DFT results

crystal	system	theory	remark	Mo 3d5/2 core-level binding energy (CLBE, Fermi-level reference, aligned to one measured peak) [eV]	Mo 3d5/2 binding energy shift relative to the substrate peak [eV]
Mo(110), with half a layer of O in threefold hollows (2×1)	surface Mo atom (bonded to 2 O and 10 Mo, and to O and C of the adsorbate; 1.1 Å below the adsorbate-free surface's top heavy atom) beside reacted tricarbonyl(2,3-dimethylbutadiene)ruthenium (split into C8H10O2Ru (on Mo and O) and CO (on Mo)), coverage 0.89 per nm²	PBEsol ΔSCF on r2SCAN+rVV10 geometries	its lab check passed, but had no case like this; other products may be lower	228.37	0.48